Calculated properties

At the DFT (r2SCAN) level, orthorhombic Au3 Cs4 Tl1 [Pmm2] shows a thallium 6p occupation number per atom of 2.2 and an occupied Tl 6p band centre relative to E$_F$ of -1.51 eV.